With PBE, we obtain for TiHfCN [R3m] (+3.6% uniaxial strain along [0001]) a density of states within about 0.2 eV of the Fermi energy of 0.317 states/eV per atom, a ⟨vF⟩ of 6.300 10⁵ m/s, a total energy per atom referenced to zero strain of 18.35 meV atom⁻¹ and a uniaxial stress (tension positive) of 14.95 GPa.
Calculations on MoReTe4 [P-6m2] with PBE yield a density of states within about 0.2 eV of the Fermi energy of 0.468 states/eV per atom, a spin polarization near the Fermi level of 47.95 % and a highest spin moment of any atom of 0.800 Bohr magnetons.
With PBE, we obtain for SbAl2NP2 [I-4m2] (remark: doubtful) a density of states within about 0.2 eV of the Fermi energy of 0.233 states/eV per atom.
Calculations on bismuth antimonate [P-4m2] with PW91 (remark: doubtful) yield a density of states within about 0.2 eV of the Fermi energy of 0.214 states/eV per atom.